r²SCAN run on AsGa, (Be_Ga + S_As) complex, charge 0, atom: S with 1 Be at 2.29 Å and 3 Ga at 2.47 Å, part of the defect finished: QTAIM atomic charge of S in the ground state = -1.02 e
r2SCAN on r2SCAN+rVV10 geometries run on clean Cu(100) surface, S atom (bonded to 2 H, and to Cu of the surface) of intact adsorbed H2S, 0.99 nm⁻² coverage finished: atoms-in-molecules (AIM) charge on S in the ground state = 0.01 e, final-state partial charge on S from Bader analysis, including the charge of the core hole = -0.17 e, screening electrons gained by the adsorbate with the core hole (Bader count, which overstates charge transfer) = 0.67